Simulation summary

cubic Sn₃Sb₄ [No. 215], neutral Sb interstitial, calculated in a cell of 28 atoms / HSE06 hybrid DFT / computed gap between filled and empty levels: 0.000 eV
orthorhombic calcium titanium oxide (CaTiO₃) [No. 74], S substituting for O (4-fold site), substituted fraction x = 1/24 / r2SCAN+D3(BJ)-ATM (remark: doubtful: it includes the strain energy of another functional's geometry) / substitution energy: 4.43 eV
Ba3Sr3ZrO8 [C2/m] / r2SCAN meta-GGA / electron effective mass: 0.63 electron masses
trigonal BaCaAu₂As₂ [No. 164], neutral Au vacancy, relative to the pure elements, supercell of 24 atoms / vdW-DF3-opt1 (remark: doubtful: it includes the strain energy of another functional's geometry) / formation energy: 0.91 eV
trigonal VSnS₂Se₂ [No. 164], Cr substituting for vanadium, substituted fraction x = 1/4 / MS0 (remark: doubtful: it includes the strain energy of another functional's geometry) / substitution energy: 0.53 eV
orthorhombic RhPd₅ [No. 65] / rMS-RPBEl / density of states within about 0.2 eV of the Fermi level: 1.941 states/eV per atom
MgCd2SeTe2 [Imm2], Ga substituting for Cd (next to 2 Se and 2 Te), 1 in 10 / HSE06 hybrid DFT / computed widest gap near the Fermi level: 1.377 eV / computed gap between filled and empty levels: 0.000 eV
monoclinic Hf₂PdSi₂ [No. 12], As substituting for Si (next to 5 Hf, 3 Pd and 1 Si), substituted fraction x = 1/12 / DFT (PBEsol) / density of states within about 0.4 eV of the Fermi level: 0.426 states/eV per atom
3R beta-CuCNS [No. 160], Se substituting for S, substituted fraction x = 1/8 / r2SCAN meta-GGA / lattice constant a: 3.817 Å / lattice constant c: 16.42 Å / mean distance from the doped site to its nearest neighbour: 1.813 Å / change in volume per atom: 1.812 %
orthorhombic Sr₂PtH₆ [No. 64], (110) face, 7.7-Å-thick slab / PET-MAD-S 1.6 (machine-learned potential) / surface energy: 0.68 J/m²
cubic Co₁₁Si₅ [No. 221] / HSE06 hybrid DFT / density of states within about 0.4 eV of the Fermi level: 0.247 states/eV per atom / spin polarisation near the Fermi level: 17.43 % / largest spin moment on one atom: 1.764 μB
rhombohedral MgScS₂ [No. 166], neutral S interstitial, relative to the pure elements, supercell of 28 atoms / GAM / formation energy: 1.90 eV